First-principles data

According to HSE06 band edges on the r2SCAN+rVV10 line-up, a zero-bias MIM junction of FE Hf0.5Zr0.5O2(001) (Pca2_1) with Mo(110) on both sides (8 cation planes thick, ordered alloy, bcc Mo strained to fit the film, single domain, polarization counted from cubic fluorite, with Ge in place of all the outermost cations at its top interface, polarized away from the top interface) (remark: this method missed its lab check; an interface reacted; the film became distorted at an interface) has a Φ_n (P pointing away from the interface) of 3.14 eV, an electron injection barrier at the electrode to which the polarization points of 1.89 eV, a hole Schottky barrier height with polarization pointing away from the interface of 2.65 eV and a hole barrier height for polarization directed toward the interface of 3.90 eV. According to PBEsol with a finer k-mesh on r2SCAN+rVV10 geometries, a zero-bias junction of w-Al0.67Sc0.33N(0001) with Ti-terminated TiN(111) on both sides (8 cation planes thick, ordered alloy with zigzag chains of the rarer cation, rock-salt TiN strained to fit the film, single domain, with Ga in place of all the outermost cations at its top interface, polarized toward the top interface) (remark: the same calculation in HSE06 missed its lab check; the electrode is strained by up to 5.6%; an interface reacted) has a Φ_n (P pointing away from the interface) of 0.34 eV, an electron injection barrier at the electrode to which the polarization points of 0.43 eV, a hole Schottky barrier height with polarization pointing away from the interface of 2.40 eV and a hole barrier height for polarization directed toward the interface of 2.31 eV. According to PBEsol on r2SCAN+rVV10 geometries, a shorted MIM capacitor with a wurtzite AlN(0001) dielectric and Pt(111) electrodes (8 cation planes thick, fcc Pt strained to fit the film, single domain, with 1/3 O added for each outermost cation at its top interface, polarized toward the top interface) (remark: the same calculation in HSE06 missed its lab check; an electrode reconstructed; an interface reacted) has a Φ_n (P pointing away from the interface) of 2.95 eV, an electron injection barrier at the electrode to which the polarization points of 1.75 eV, a hole Schottky barrier height with polarization pointing away from the interface of 1.23 eV and a hole barrier height for polarization directed toward the interface of 2.43 eV. At the TASK on r2SCAN+rVV10 geometries level, a zero-bias MIM junction of FE ZrO2(001) (Pca2_1) with Mo(110) on both sides (8 cation planes thick, bcc Mo strained to fit the film, abrupt single-domain model, polarization counted from cubic fluorite, with 1 O added for each outermost cation at its top interface, polarized toward the top interface) (remark: the same calculation in HSE06 missed its lab check) shows a Φ_n (P pointing away from the interface) of 1.67 eV, an electron injection barrier at the electrode to which the polarization points of 1.70 eV, a hole Schottky barrier height with polarization pointing away from the interface of 3.45 eV and a hole barrier height for polarization directed toward the interface of 3.41 eV.